## triclinic C7H10O5 [No. 1]
r²SCAN results
calculated Eg^dir: 5.336 eV

## tetragonal NbRu3 [No. 139], uniaxial [001] strain of -3.6%
r²SCAN results
mean transverse strain ε_trans: 1.393 %

## Sc4PdCo3 [R-3m]
MACE-MPA-0 (machine-learned potential) results
volume: 15.9 Å³ per atom

## Zn2Fe3Ge [R-3m]
PET-OMat-S (machine-learned potential) results
remark: without LO-TO splitting
highest Γ-point phonon frequency: 381 cm⁻¹